First-principles data

PET-OMAD-S (machine-learned potential) run on tetragonal Ga3Zr5 [I4/mcm] finished: B_0 = 103 GPa